Computed values

wurtzite zinc telluride
functional: hybrid DFT (HSE06)
net spin moment: 0.00 μ_B/atom